Calculated properties

CdHgSTe [P3m1] was studied in PBEsol, where its bulk modulus equals 48 GPa.
Within PBEsol, rhombohedral ordered Mg<sub>0.5</sub>Zn<sub>0.5</sub>Se [R3m, No. 160] is found to have a bulk modulus of 55 GPa.